{"compound": "BeSbAs", "space_group": "P41212", "method": "r²SCAN with the gap of HSE06, with independent particles", "highest principal refractive index n_max (1550 nm)": 3.30}
{"compound": "WB", "space_group": "Cmcm", "expt.": "WB (I41/amd): formation enthalpy -17 kcal/mol, or -0.369 eV/atom (298 K)", "method": "DFT-PBEsol", "E_form [eV atom⁻¹]": -0.35}
{"compound": "Y3C12P2", "space_group": "R-3m", "method": "r²SCAN+rVV10", "net magnetization [Bohr magnetons per atom]": 0.00}
{"compound": "NbTi2C2N", "space_group": "P-3m1", "method": "DFT-r2SCAN", "cell volume per atom [Å3/atom]": 10.3}
{"compound": "MgBa3Te2S3", "space_group": "P-62m", "method": "r²SCAN+rVV10", "E_form [eV atom⁻¹]": -1.92}
{"compound": "Rb2Ge4O9", "space_group": "P63/m", "method": "r²SCAN0", "E_form [eV atom⁻¹]": -1.93}
{"compound": "V3C2P", "space_group": "P63/mmc", "method": "DFT-r2SCAN", "calculated band gap Eg [eV]": 0.00}
{"compound": "InSbS3", "space_group": "Pnma", "method": "r²SCAN+rVV10", "calculated density [g/cm3]": 4.67, "ΔE vs. competing phases [meV atom⁻¹]": -11, "atomisation energy per atom [eV atom⁻¹]": 3.49}
{"compound": "CuAgB2S4", "space_group": "I-4", "method": "DFT-HSE06", "E_form [eV atom⁻¹]": -0.36}
{"compound": "Pt3InAs (platinum indium arsenide)", "space_group": "P-6m2", "system": "(11-21) surface plane", "method": "r²SCAN+rVV10", "surface energy per unit area [J/m²]": 0.86}
{"compound": "intermetallic LiCoPd2", "space_group": "P-6m2", "system": "double counting: fixed, bands: r2scan, kelvin: 600", "method": "r²SCAN+DMFT at 600 K with a fixed double counting, paramagnetic, with an assumed rate for phonons", "ρ(T = 600 K) calculated within DMFT [μΩ·cm]": 71, "DMFT Seebeck coefficient at 600 K [μV/K]": -22}
{"compound": "4H-AlN", "system": "temperature: 300, grain: 20", "expt.": "AlN (wurtzite, P63mc): thermal conductivity 2.85 W/(cm K) (300 K, highest measured value)", "method": "DFT-r2SCAN", "lattice contribution to the thermal conductivity at room temperature, maximized over direction (Boltzmann equation, r2SCAN functional) [W m-1 K-1]": 256.88, "isotope-pure κph at room temperature, averaged over directions (BTE, r2SCAN) [W m-1 K-1]": 240.72, "4-phonon to total scattering rate ratio for heat-carrying modes (phonon BTE, r2SCAN, 300 K) [%]": 1.8, "mean free path above which phonons carry half of the heat at room temperature (Boltzmann transport, r²SCAN) [nm]": 183.0, "lattice thermal conductivity along the a axis at room temperature from the Boltzmann transport equation with r2SCAN [W m-1 K-1]": 256.88, "BTE-calculated b-direction phonon thermal conductivity κph at room temperature in r2SCAN [W m-1 K-1]": 256.88}
{"compound": "Al2Lu3B3O12", "space_group": "Ia-3d", "method": "DFT-r2SCAN", "cell volume per atom [Å3/atom]": 9.0}
{"compound": "CdPbRb2Br4Cl2", "space_group": "P21/c", "method": "DFT-HSE06", "calculated min. direct gap [eV]": 3.90}
{"compound": "Au2SnSb (gold tin antimonide)", "space_group": "Pmn21", "method": "DFT-r2SCAN", "modulus of rigidity (G) [GPa]": 23, "Young's modulus [GPa]": 64}
{"compound": "Cu5Be5Zn2", "space_group": "P4mm", "method": "r²SCAN, from the optical spectrum", "Drude plasma energy ħω_p [eV]": 8.53}
{"compound": "Na4Au2O", "space_group": "I4/mmm", "system": "(110) surface", "method": "DFT-r2SCAN", "surface energy per unit area [J/m²]": 0.36}
{"compound": "intermetallic Rh2Ir", "space_group": "R-3m", "system": "wavelength: 633, thickness: 10", "method": "PBEsol, from the optical spectrum", "Drude plasma energy ħω_p [eV]": 8.09}
{"compound": "Mg2InH (magnesium indium hydride)", "space_group": "P4/nmm", "system": "spin-orbit: if heavy", "method": "phonons alone in r²SCAN, at 300 K", "phonon contribution to the electrical resistivity at room temperature at the r2SCAN level, with any spin-orbit coupling (SOC) correction included [μΩ·cm]": 10.77, "electron mean free path λ at room temperature (r2SCAN, with any SOC correction) [nm]": 12.2}
{"compound": "intermetallic K2Ba6Pt3", "space_group": "P-3m1", "system": "spin-orbit: if heavy", "method": "Ziman's formula (on r²SCAN's electron-phonon coupling, with PBEsol's spin-orbit correction)", "r2SCAN phonon-limited temperature coefficient of resistivity α at room temperature with any correction for spin-orbit coupling [% per K]": 0.338}
{"compound": "Ga4ZnHg3Cs4Te12", "space_group": "C2/c", "system": "temperature: 300", "method": "DFT-r2SCAN", "c-axis phonon thermal conductivity κph at room temperature (Boltzmann transport equation, r²SCAN meta-GGA) [W m-1 K-1]": 0.19}
{"compound": "intermetallic FeCoNi2", "space_group": "P4/mmm", "method": "DFT-r2SCAN", "site magnetic moment (max.) [μB]": 2.99, "saturation magnetization [T]": 0.40, "absolute value of the spin polarization at EF [%]": 7}
{"compound": "TlLaSe2 (thallium lanthanum selenide)", "space_group": "Fd-3m", "method": "r²SCAN+rVV10", "modulus of rigidity (G) [GPa]": 22, "Young's modulus [GPa]": 56}
{"compound": "WSBr", "space_group": "F-43m", "method": "DFT-HSE06", "calculated min. direct gap [eV]": 1.93}
{"compound": "intermetallic Ca8Mg2NiPt", "space_group": "Imm2", "system": "wavelength: 633, thickness: 10", "method": "DFT-r2SCAN", "spectrally averaged (400–700 nm) volume-normalised absorption of a small nanosphere in water [μm² per μm³]": 48.0, "spectrally averaged (700–1350 nm) volume-normalised absorption of a small nanosphere in water [μm² per μm³]": 6.0, "average interband ε2 from 800 to 2500 nm": 31.8}
{"compound": "keatite (SiO2)", "system": "(211) surface plane", "expt.": "SiO2 (amorphous): mean surface energy 0.259 J/m² (296 K, surface in air, HF solution calorimetry)", "method": "DFT-r2SCAN", "remark": "may be polar", "surface energy per unit area [J/m²]": 2.04}
{"compound": "Co2GaGe2 (cobalt gallium germanide)", "space_group": "P-3m1", "method": "DFT-r2SCAN", "modulus of rigidity (G) [GPa]": 65, "Young's modulus [GPa]": 171}
{"compound": "ScRhSi (scandium rhodium silicide)", "space_group": "Pnma", "method": "DFT-PBEsol", "E_form [eV atom⁻¹]": -1.16}
{"compound": "ordered Hf0.75Zr0.25O2", "space_group": "Pnnn", "method": "DFT-HSE06", "calculated min. direct gap [eV]": 6.17, "calculated Eg^SOC [eV]": 6.13}
{"compound": "AlInBeSiAs4(121)", "space_group": "I-4", "method": "r²SCAN+rVV10", "surface energy per unit area [J/m²]": 1.06}
{"compound": "PtTiO4", "space_group": "Cmmm", "system": "(130) surface", "method": "r²SCAN+U", "remark": "may be polar", "surface energy per unit area [J/m²]": 1.51}
{"compound": "InO (indium oxide)", "space_group": "I4/mmm", "system": "temperature: 300", "method": "Boltzmann equation in the hybrid HSE06", "mean phonon thermal conductivity at room temperature from Boltzmann transport with the HSE06 hybrid functional [W m-1 K-1]": 22.69, "min. principal κL (300 K, BTE, HSE06) [W m-1 K-1]": 20.24, "HSE06 Boltzmann-transport lattice thermal conductivity anisotropy (highest/lowest direction) at room temperature": 1.18, "mean ratio of phonon linewidth to phonon frequency at room temperature from the Boltzmann equation with HSE06 force constants [%]": 2.08, "relative coherence contribution to the lattice thermal conductivity at room temperature (BTE, HSE06) [%]": 1.14}